First-principles data

Within transition-state theory on r2SCAN+rVV10, the reaction Si-N + H2 → Si-H + H-N of one molecule with one Si-N bond in amorphous Si₂N₂O network (cleavage of one typical 1.73 Å bond between the attacked Si (bonded to 1 O, 3 N) and N (bonded to 3 Si, at 86° and 119° to the cleaved bond)) (remark: not checked against measurements; a learned potential made the glass; other bonds change too; may be several orders of magnitude too high; the highest of 3 saddles; rough, as the saddle's unstable mode wasn't resolved; the attacked bond doesn't fully break; no tunnelling or back reaction) is found to have a log10 of the rate constant in s⁻¹ (once the molecule is beside the bond, 25 °C) of -20.8 and a log10 of the rate per bond in s⁻¹ (in equilibrium with the gas at 1 bar, 25 °C) of -44.1.
Rh(111)-supported Cu4 cluster (prior to any reaction with the substrate) was studied in r2SCAN+rVV10 (remark: this method missed its lab check; the slab's magnetism may be an artefact), where its energy of the heaped or upright form less the flat-lying form equals 0.98 eV.
Within DFT (r2SCAN), B interstitial at the (103)[010] symmetric tilt GB in C11b MoSi₂ (best interstitial site found, one segregated atom per 0.99 nm² of boundary plane) (remark: not checked against measurements) is found to have a segregation energy from an interstitial site in bulk MoSi2 (negative if bound) of -0.90 eV.
The etch step (*Ge)2GeCl2 + H(g) → (*Ge)GeHCl2 + *Ge• (H• breaking the Ge-Ge back bond; once the site has reacted with 1 Cl2) on Ge(100)-(2×1):Cl with one Cl on each dimer atom (surface unit cell of 1.28 nm²) was studied in r2SCAN+rVV10 (remark: includes the strain of a crowded layer; its electronic state is in doubt), where its length of the new Ge-H bond in the product equals 1.54 Å.
Within B2GP-PLYP-D3(BJ)//ωB97X-D3(BJ), the gas-phase ion-pair formation e⁻ + Zr(MeCp)(OMe) → Zr(OMe)⁺ + MeCp⁻ + e⁻ (remark: not checked against measurements) is found to have a thermochemical threshold energy at 0 K of 8.84 eV.
Within hybrid DFT (HSE06), Au on Si's site in 4H-SiC [P63mc] (in its lowest form at each charge) (remark: not checked against measurements) is found to have a lowest principal value of the elastic dipole (positive if it expands the crystal) (charge +1, Fermi level at the valence band top) of 7.8 eV, a middle principal value of the elastic dipole (positive if it expands the crystal) (charge +1, Fermi level at the valence band top) of 11.9 eV and a highest principal value of the elastic dipole (positive if it expands the crystal) (charge +1, Fermi level at the valence band top) of 15.4 eV.
Within HSE06 on r2SCAN+rVV10 geometries, SrCeO₃ with the ilmenite structure (at zero stress) (remark: not checked against measurements; the ilmenite-type cell's phonons weren't tested) is found to have an energy relative to the perovskite phase of 96.2 meV per formula unit.
Within transition-state theory on r2SCAN+rVV10, the reaction Mo(NtBu)2(NMe2)2 → Mo(NtBu)2(NMe2)* + NMe2* (Mo(NtBu)2(NMe2)2 = bis(tert-butylimido)bis(dimethylamido)molybdenum) on clean Ru(0001) surface (surface cell area 1.57 nm², p = 10 Pa) (remark: this method missed its lab check on sticking probabilities; a higher saddle may lie on the way; the saddle covers only part of the step; the saddle may be that of another motion) is found to have a log10 of the net rate per site in s⁻¹, ignoring competing reactions (150 °C) of 4.2, a log10 of the net rate per site in s⁻¹, ignoring competing reactions (250 °C) of 4.1, a log10 of the net rate per site in s⁻¹, ignoring competing reactions (350 °C) of 4.1 and a log10 of the net rate per site in s⁻¹, ignoring competing reactions (450 °C) of 4.0.
An In atom (with a share of the trapped electrons; neighbours O at 2.10, 2.16, 2.25 and 2.43 Å; nearest metal In at 2.86 Å; 1.75 Å from the defect) at an O vacancy (charge 0; the missing O was bonded to 3 In; nearest metals In at 1.8 Å, In at 1.8 Å, In at 2.5 Å, In at 3.4 Å and In at 3.7 Å) in amorphous In2O3 was studied in DFT (r2SCAN) (remark: such values missed their lab check, which had only other elements; a learned potential made the glass), where its quadrupole coupling C_Q of ¹¹⁵In equals -250 MHz and its field-gradient asymmetry η equals 0.66.
Within DFT (r2SCAN), an O atom (bonded to 2 In and 2 Zn; 3.14 Å from the defect) at an O vacancy (charge +2; the missing O was bonded to 3 In and 1 Zn; nearest metals In at 2.3 Å, In at 2.7 Å, Zn at 2.7 Å, In at 2.8 Å and In at 3.4 Å) in a-InGaZnO (In:Ga:Zn = 5:1:3) (remark: not checked against measurements; a learned potential made the glass; includes a lasting rearrangement of the glass; without the cell's charged background, about 0.2 eV higher per unit of positive charge; with the core hole its sign may differ) is found to have an initial-state O 1s binding-energy shift (relative to its element's mean in the defect-free film) of -0.06 eV and an initial-state O 1s binding-energy shift (relative to the same atom without the defect) of 0.08 eV.
NO adlayer on the Ni/Si-terminated NiSi(111) surface (1.16 nm² surface supercell) was studied in RPBE//rev-vdW-DF2 (remark: not checked against measurements; the surface itself rearranges), where its mean adsorption energy per adsorbate (negative if bound) (3.5 per nm²) equals -1.97 eV, its mean adsorption energy per adsorbate (negative if bound) (4.3 per nm²) equals -1.89 eV, its mean adsorption energy per adsorbate (negative if bound) (5.2 per nm²) equals -1.69 eV, its mean adsorption energy per adsorbate (negative if bound) (6.9 per nm²) equals -1.43 eV and its mean adsorption energy per adsorbate (negative if bound) (8.6 per nm²) equals -1.23 eV.
The reaction O-H* + Hf(NMe2)4 → O-Hf(NMe2)3* + HNMe2 (Hf(NMe2)4 = tetrakis(dimethylamido)hafnium) at a full inhibitor layer of trimethoxy(phenyl)silane (bound by SiPh(OMe)3 + H* → SiC8H11O2* + CH4O; 2.1 per nm²), less one molecule per cell, on amorphous SiO2 with 4.1 OH per nm² (1.45 nm² cell, gas at 10 Pa) was studied in transition-state theory on rev-vdW-DF2//r2SCAN+rVV10 (remark: not checked against measurements; one patch of a glass that a learned potential made; the reference layer relaxed to a lower form; the slab has a lower form; with estimated vibrations), where its Arrhenius activation energy of desorption of the gaseous product (250 °C) equals 0.48 eV and its log10 of the rate constant of desorption of the gaseous product in s⁻¹ (250 °C) equals 11.3.
Vac_Al migration in Ti₂AlC [P6₃/mmc] (self-diffusion) was studied in DFT (r2SCAN), where its relaxation volume (in the lowest state) equals 0.1 Å³ and its relaxation volume (at the transition state) equals 2.1 Å³.
the gas-phase dissociative electron attachment e⁻ + TeMe(vinyl) → Te(vinyl)⁻ + CH3 was studied in B2GP-PLYP-D3(BJ)//ωB97X-D3(BJ) (remark: not checked against measurements), where its thermochemical threshold energy at 0 K equals 0.28 eV.
the gas-phase dissociative ionization e⁻ + ZnMe(GeH3) → Zn(GeH3)⁺ + CH3 + 2 e⁻ was studied in PBE0-D3(BJ)//ωB97X-D3(BJ) (remark: not checked against measurements), where its thermochemical threshold energy at 0 K equals 9.76 eV.
Within one-shot HSE06 on r2SCAN+rVV10 orbitals and geometries, a freestanding (010)-oriented HfO₂ thin film 12 cation layers thick, cut from the ferroelectric orthorhombic Pca2_1 phase (polar axis along c, clean surfaces) (remark: not checked against measurements; the k-mesh can miss a band edge) is found to have an ionisation energy (mean of both faces) of 8.18 eV, an electron affinity (mean of both faces) of 2.67 eV and a computed band gap (counting any surface states) of 5.51 eV.
an interstitial O atom in a stack of amorphous Al₂O₃ between two Mo(110) electrodes, with 6.2 excess O atoms per nm² (interface #2, 1.1 Å from the electrode's outermost atomic layer, 8.9×10¹³/cm²) was studied in LAK (remark: one site in one model), where its number of Bader electrons that the electrode gains from the defect equals -1.09 and its Bader charge of the O atom equals -1.37 e.
Within hybrid DFT (HSE06), vanadium on the boron site in c-BN (most stable configuration of each charge state) (remark: not checked against measurements) is found to have a relaxation volume (charge -1, Fermi level at the valence band top) of 12.2 Å³, a relaxation volume (charge -1, Fermi level at the conduction band bottom) of 11.7 Å³, a slope of the formation energy with tensile biaxial strain in the (001) plane (charge -1, Fermi level at the valence band top) of -480 meV/%, a slope of the formation energy with tensile strain under uniaxial stress along [110] (charge -1, Fermi level at the valence band top, minimum over orientations) of -261 meV/% and a slope of the formation energy with tensile strain under uniaxial stress along [110] (charge -1, Fermi level at the valence band top, maximum over orientations) of -223 meV/%.
Within PBE0-D3(BJ)//ωB97X-D3(BJ), the gas-phase abstraction TiF4 + SiH3 → TiF3 + SiH3F (remark: the same calculation in ωB97M-V missed its lab check on activation energies) is found to have an activation enthalpy at 298 K (from separated reactants, doublet path) of 21.1 kJ/mol.
the aqueous cleavage of the Si-Si bond of SiH3-SiH3 (a cluster model of silicon) by OH⁻ with N(CH3)4⁺ (with 3 extra water molecules treated explicitly, 1 mol L⁻¹ preassembled etchant, via an associative pathway) was studied in ωB97M-V/C-PCM//B3LYP-D4 (remark: this method missed its lab check), where its Gibbs energy of the reactant complex relative to the separated reactants (25 °C) equals 27.9 kJ/mol, its Gibbs energy of the first transition state relative to the separated reactants (Si-O forms, 25 °C) equals 36.5 kJ/mol, its Gibbs energy of the first intermediate relative to the separated reactants (adduct, 25 °C) equals 17.9 kJ/mol, its Gibbs energy of the second transition state relative to the separated reactants (Si-Si breaks, 25 °C) equals 22.6 kJ/mol, its Gibbs energy of the second intermediate relative to the separated reactants (with the bond broken and a new group on the center, 25 °C) equals 5.3 kJ/mol and its Gibbs energy of the third transition state relative to the separated reactants (H transfer, 25 °C) equals 7.7 kJ/mol.
the aqueous cleavage of the Si-O bond of SiF3-OSiH3 (a cluster model of SiO2) by water (helped by H3PO4) (3 further explicit waters, etchant at 1 mol/L, associative path) was studied in PBE0-D3(BJ)/SMD//B3LYP-D4 (remark: this method missed its lab check; in ωB97M-V/SMD it lies below a neighboring minimum, so is no barrier from that side), where its Gibbs energy of the second transition state relative to the separated reactants (H transfer, 25 °C) equals 15.8 kJ/mol and its Gibbs energy of the third transition state relative to the separated reactants (H transfer, 25 °C) equals 21.6 kJ/mol.
Within PBEsol ΔSCF on r2SCAN+rVV10 geometries, a surface In atom (bonded to 4 O, and to I of the adsorbate; 0.7 Å below the adsorbate-free surface's top heavy atom) beside reacted SiH2I2 (split into SiH2 (on O), I (on Zn) and I (on In)) on amorphous InGaZnO₄ with 6.9 OH groups/nm² (surface concentration Γ = 0.86 nm⁻²) (remark: its lab check passed, but had no case like this; one small patch, and a learned potential made the glass; the surface is metastable, as it has a lower form; its calibration, in a metal, may not carry over; other products may be lower) is found to have a core-level In 3d5/2 binding energy (from the vacuum level of the adsorbate-free surface, calibrated to one measured line) of 449.58 eV.
Zr5AlSb3 [P63/mcm] (r2SCAN structure) was studied in PBEsol + Boltzmann transport with a constant mean free path (remark: the same calculation in r2SCAN missed its lab check), where its ordinary weak-field Hall coefficient at 295 K (negative if electron-like) (field along a) equals 5.26 ×10⁻¹⁰ m³/C, its ordinary weak-field Hall coefficient at 295 K (negative if electron-like) (field along c) equals -8.65 ×10⁻¹⁰ m³/C and its ordinary weak-field Hall coefficient at 295 K (negative if electron-like) (averaged over directions) equals 0.621 ×10⁻¹⁰ m³/C.
Within harmonic transition-state theory on optB88-vdW//rev-vdW-DF2, the loss of hydrogen from SiH₃OC(CH₃)(CHC(CH₃)(O))* to form SiH₂OC(CH₃)(CHC(CH₃)(O))* and H* on the RuSi(110) facet (CsCl-type, Ru/Si-terminated) (remark: the same calculation in rev-vdW-DF2 missed its lab check on barriers; a lower, chelated state may have been missed; it probably has a faster way to split) is found to have a log10 of the forward rate constant in s⁻¹ (200 °C) of 11.1, a log10 of the forward rate constant in s⁻¹ (300 °C) of 11.5 and a log10 of the forward rate constant in s⁻¹ (400 °C) of 11.9.